Q: What does r²SCAN on r²SCAN+rVV10 geometries give for an O atom (bonded to C; O-C 1.14 Å) of intact adsorbed W(CO)6 on p(2×1)-O/Mo(110) (0.5 ML, threefold hollow) (coverage 0.89 per nm²) (remark: at best metastable, as a reacted form is lower)?
A: The net Bader charge of the oxygen atom in the ground state is -1.11 e, the Bader charge of O with the core hole (hole charge included) is -0.72 e and the Bader electrons gained by the adsorbate upon core-hole creation (overestimates the charge transfer) is 0.83.

Task: estimate the r²SCAN on r²SCAN+rVV10 geometries result for an O atom (in CO; bonded to C) of reacted Mo(CO)6 (split into C5MoO5 (on Al and Ni) and CO (on Ni)) on bare NiAl (110) substrate (coverage 1.08 per nm²) (remark: other products may be lower).
Answer: net Bader charge of the oxygen atom in the ground state -1.13 e, Bader charge of O with the core hole (hole charge included) -0.72 e and Bader electrons gained by the adsorbate upon core-hole creation (overestimates the charge transfer) 1.03

Task: estimate the r²SCAN on r²SCAN+rVV10 geometries result for a surface O atom (bonded to W of the adsorbate; 2.8 Å above the adsorbate-free surface's top heavy atom) beside reacted WF6 (split into F5OW (with O from the slab, on Hf) and F (on Hf)) on bare monoclinic HfO2(001) (coverage 0.95 per nm²) (remark: the surface is metastable, as it has a lower form; other products may be lower).
Answer: net Bader charge of the oxygen atom in the ground state -0.73 e

Task: estimate the r²SCAN on r²SCAN+rVV10 geometries result for an O atom (bonded to H and C) of intact adsorbed HCOOH on bare (100)-oriented germanium surface with asymmetric dimers in a primitive (2×2) pattern (coverage 0.78 per nm²) (remark: less sure, as electrons probably drifted into a level that the hole pulls down).
Answer: Bader charge of O with the core hole (hole charge included) -0.73 e and Bader electrons gained by the adsorbate upon core-hole creation (overestimates the charge transfer) 0.41

Q: What does r2SCAN give for a substitutional Ag impurity at the Sn site (Ag<sub>Sn</sub>) in rutile stannic oxide (charge +1, atom: O with 1 Ag at 2.03 Å and 2 Sn at 2.08 to 2.10 Å, 2.0 Å from the defect)?
A: The net Bader charge on O in the ground state is -1.05 e.

Task: estimate the r2SCAN result for a substitutional Se impurity at the O site (Se<sub>O</sub>) in beta-gallium(III) oxide (charge 0, on the O site with 3 Ga at 1.84 to 1.94 Å, atom: O with 4 Ga at 1.89 to 2.11 Å, 2.9 Å from the defect).
Answer: net Bader charge on O in the ground state -1.31 e and defect-induced change in the Bader charge on oxygen 0.00 e

Q: What does r²SCAN on r²SCAN+rVV10 geometries give for a surface O atom (bonded to 3 Al, and to Si of the adsorbate; 0.1 Å below the adsorbate-free surface's top heavy atom) beside reacted SiH2Cl2 (split into SiH2 (on O) and 2 × Cl (on Al)) on clean (0001) face of Al<sub>2</sub>O<sub>3</sub> in the alpha phase (coverage 0.73 per nm²) (remark: other products may be lower)?
A: The net Bader charge of the oxygen atom in the ground state is -1.69 e and the Bader charge of O with the core hole (hole charge included) is -0.99 e.

Q: What does r²SCAN on r²SCAN+rVV10 geometries give for a surface O atom (bonded to Ga and In, and to In of the adsorbate; 0.5 Å below the adsorbate-free surface's top heavy atom) beside the adsorbed product of the step O-H* + In(acac)3 → O-In(acac)2* + Hacac on amorphous InGaZnO<sub>4</sub> with 6.9 OH groups/nm² (coverage 0.86 per nm²) (remark: one small patch, and a learned potential made the glass; the surface is metastable, as it has a lower form; the product may have lower forms)?
A: The net Bader charge of the oxygen atom in the ground state is -1.25 e and the Bader charge of O with the core hole (hole charge included) is -0.77 e.

Q: What does r²SCAN on r²SCAN+rVV10 geometries give for a surface O atom (bonded to Ta, and to Al of the adsorbate; 1.2 Å below the adsorbate-free surface's top heavy atom) beside the adsorbed product of the step O-H* + AlMe3 → O-AlMe2* + CH4 on amorphous Ta<sub>2</sub>O<sub>5</sub> with 4.7 OH groups/nm² (coverage 0.79 per nm²) (remark: one small patch, and a learned potential made the glass; the surface is metastable, as it has a lower form; the product may have lower forms)?
A: The net Bader charge of the oxygen atom in the ground state is -1.27 e and the Bader charge of O with the core hole (hole charge included) is -0.76 e.

Task: estimate the r²SCAN on r²SCAN+rVV10 geometries result for an O atom (in Cl3H2HfO3Zr; bonded to H and Zr; accepting an H bond from O) of the adsorbed product of the step Zr-O-H* + HfCl4 → Zr-O-HfCl3* + HCl (earlier: ZrCl4 binds at O-H and loses Cl as HCl, then H2O replaces the grafted group's Cl with OH, releasing HCl (three times)) on SiO<sub>2</sub>(101) (α-cristobalite, single SiOH: 4.9 nm⁻²) (coverage 0.61 per nm²) (remark: the product may have lower forms).
Answer: net Bader charge of the oxygen atom in the ground state -1.30 e, Bader charge of O with the core hole (hole charge included) -0.93 e and Bader electrons gained by the adsorbate upon core-hole creation (overestimates the charge transfer) 0.16

Q: What does r2SCAN give for an extra O atom in amorphous Ru37Ta37N26 (in one cell, at the highest saddle of the easiest endless path, with nearby atoms Ru 2.01, Ta 2.01, Ta 2.02 Å away) (remark: a learned potential made the glass)?
A: The Bader charge Q<sub>B</sub> of oxygen is -1.18 e, the approximate partial molar volume of oxygen (per atom) is 8.8 Å³ and the maximum atomic displacement in the host (occurring for Ru) is 0.86 angstrom.

Q: What does r2SCAN give for an O atom (bonded to 2 Zr at 2.10 to 2.13 Å and 2 Hf at 2.15 to 2.35 Å; 4.4 Å into the orthorhombic Hf0.5Zr0.5O2 from the electrode's outer plane that the polarization points away from) in a stack of orthorhombic Hf<sub>0.5</sub>Zr<sub>0.5</sub>O<sub>2</sub> capacitor with W(001) electrodes (remark: one small model of the interface)?
A: The ground-state net Bader charge on the oxygen atom is -1.39 e and the increase in electron population on the core-hole atom from states within about 1 eV of the Fermi energy is 0.00.

Task: estimate the r²SCAN on r²SCAN+rVV10 geometries result for an O atom (bonded to Cr; one of 2 alike) of gaseous dichlorodioxochromium (CrO2Cl2) (isolated molecule).
Answer: net Bader charge of the oxygen atom in the ground state -0.58 e and Bader charge of O with the core hole (hole charge included) -0.39 e

Task: estimate the r2SCAN result for Be on In's site in bixbyite In2O3 [Ia-3] (charge -1, on the In site with 6 O at 2.13 to 2.23 Å).
Answer: average net Bader charge of 2 oxygen atoms at a distance of 1.6 Å from the defect centre -1.44 e, Bader charge on a single O atom at 1.7 Å from the defect centre -1.43 e, average net Bader charge of 2 oxygen atoms at a distance of 2.9 Å from the defect centre -1.27 e, Bader charge on a single O atom at 3.1 Å from the defect centre -1.26 e, average net Bader charge of 2 indium atoms at a distance of 3.2 Å from the defect centre 1.92 e and average net Bader charge of 2 indium atoms at a distance of 3.3 Å from the defect centre 1.92 e

Q: What does r2SCAN give for a substitutional Bi impurity at the Ti site (Bi<sub>Ti</sub>) in anatase (titania) (charge +1, atom: O with 2 Ti at 1.93 to 2.01 Å and 1 Bi at 2.05 Å, 2.0 Å from the defect)?
A: The net Bader charge on O in the ground state is -1.16 e and the defect-induced change in the Bader charge on oxygen is 0.00 e.

Q: What does r²SCAN on r²SCAN+rVV10 geometries give for a surface O atom (bonded to H, and to Si of the adsorbate; donating an H bond to O; 0.4 Å above the adsorbate-free surface's top heavy atom) beside reacted Si2H6 (split into SiH3 (on Si) and H4OSi (with OH from the slab, with no bond to the surface)) on Si(100)-(2×1), with one OH and one H on each dimer, and every OH on the same side of the row (coverage 0.85 per nm²) (remark: other products may be lower)?
A: The net Bader charge of the oxygen atom in the ground state is -1.53 e and the Bader charge of O with the core hole (hole charge included) is -0.94 e.

Task: estimate the r2SCAN result for an O atom (bonded to 2 Hf at 1.96 to 1.99 Å and 1 Ti at 2.06 Å; 2.0 Å into the monoclinic HfO2(010) from the electrode's outer plane) in a stack of TiN(001)/m-HfO<sub>2</sub>(010)/TiN(001) stack (remark: one small model of the interface; the stack has a lower, rebuilt form).
Answer: ground-state net Bader charge on the oxygen atom -1.31 e and increase in electron population on the core-hole atom from states within about 1 eV of the Fermi energy -0.01

Q: What does r²SCAN on r²SCAN+rVV10 geometries give for an O atom (in C2F3O2; bonded to C) of reacted CF3COOH (split into C2F3O2 (on Si) and H (on N)) on non-crystalline Si<sub>3</sub>N<sub>4</sub> functionalized with NH<sub>2</sub> at 4.3 groups/nm² and NH at 4.3 groups/nm² (coverage 0.86 per nm²) (remark: one small patch, and a learned potential made the glass; the surface is metastable, as it has a lower form; other products may be lower; less sure, as electrons probably drifted into a level that the hole pulls down)?
A: The Bader charge of O with the core hole (hole charge included) is -0.65 e and the Bader electrons gained by the adsorbate upon core-hole creation (overestimates the charge transfer) is 0.14.

Task: estimate the r2SCAN result for an added oxygen atom in amorphous Ti<sub>35</sub>Si<sub>22</sub>N<sub>43</sub> (in one cell, at the highest saddle of the easiest endless path, with nearby atoms Si 1.83, Ti 1.94, Ti 2.04, Ti 2.13 Å away) (remark: a learned potential made the glass).
Answer: Bader charge Q<sub>B</sub> of oxygen -1.37 e, approximate partial molar volume of oxygen (per atom) 12.5 Å³, change in the cell's magnetic moment on adding O -0.74 μB and maximum atomic displacement in the host (occurring for N) 1.05 angstrom

Q: What does r2SCAN give for a substitutional N impurity at the O site next to an O monovacancy (N<sub>O</sub>–V<sub>O</sub>) in cubic yttria (charge +1, atom: O with 4 Y at 2.23 to 2.40 Å, 2.8 Å from the defect)?
A: The net Bader charge on O in the ground state is -1.48 e and the defect-induced change in the Bader charge on oxygen is -0.01 e.

Q: What does r2SCAN give for an O atom (bonded to 1 W at 1.97 Å and 2 Hf at 2.02 to 2.07 Å; 2.0 Å into the monoclinic HfO2(010) from the electrode's outer plane) in a stack of monoclinic HfO2(010) between W(110) electrodes (remark: one small model of the interface)?
A: The ground-state net Bader charge on the oxygen atom is -1.28 e and the increase in electron population on the core-hole atom from states within about 1 eV of the Fermi energy is -0.03.

Task: estimate the r²SCAN on r²SCAN+rVV10 geometries result for an O atom (bonded to C, and to Ga of the surface) of intact adsorbed acetic acid on bare GaAs (110) substrate (coverage 0.74 per nm²) (remark: less sure, as electrons probably drifted into a level that the hole pulls down).
Answer: Bader charge of O with the core hole (hole charge included) -0.74 e and Bader electrons gained by the adsorbate upon core-hole creation (overestimates the charge transfer) 0.23

Q: What does r2SCAN give for F on O's site next to a vacancy of O in MgO [Fm-3m] (charge +1, atom: O with 6 Mg at 2.08 to 2.14 Å, 3.0 Å from the defect) (remark: leaves out electrons in basins with no nucleus)?
A: The net Bader charge on O in the ground state is -1.68 e and the defect-induced change in the Bader charge on oxygen is -0.01 e.

Task: estimate the r²SCAN on r²SCAN+rVV10 geometries result for an O atom (in C4H10O3P; bonded to P, and to Zr of the surface) of reacted BuPO3H2 (split into C4H10O3P (on Zr) and H (on O)) on OH-terminated m-ZrO<sub>2</sub>(-111) (4.5 bridging OH nm⁻²) (coverage 0.75 per nm²) (remark: other products may be lower).
Answer: net Bader charge of the oxygen atom in the ground state -1.50 e, Bader charge of O with the core hole (hole charge included) -0.87 e and Bader electrons gained by the adsorbate upon core-hole creation (overestimates the charge transfer) 0.19